According to DFT-PBEsol, Pt2Cu5 (C2/c, No. 15) (remark: without LO-TO splitting) has a maximum zone-center phonon frequency (no LO-TO splitting) of 242 cm^-1.

According to rVV10, a two-dimensional crystal of SbSe2 (R-3m, No. 166) (number of layers: 4) has a cleavage energy Ecl of 0.46 J/m².

At the r²SCAN+rVV10 level, V_O⁰ (site 2 of 2) in Ca2Mn2O2SSe (P1, No. 1) (supercell size: 32 atoms, reference: pure elements) (remark: doubtful: it includes the strain energy of another functional's geometry) shows a formation energy E_f of 5.52 eV.

According to DFT (LDA), the (110) facet of RhSn4 (Ccce, No. 68) (11.1 Å thick film) (remark: doubtful: it includes the strain energy of another functional's geometry) has a surface energy per unit area of 0.92 J/m².